First-principles data

Task: estimate the r2SCAN meta-GGA result for VCo3Al2 [No. 123] (uniaxial strain ∥ [001]: -1.2%).
Answer: wavenumber of the lowest-lying optical phonon at the Brillouin zone centre (negative if imaginary) 150.1 cm^-1

Task: estimate the r²SCAN+rVV10 result for ZrHfGeS6 [No. 156].
Answer: wavenumber of the lowest-lying optical phonon at the Brillouin zone centre (negative if imaginary) 22.56 cm^-1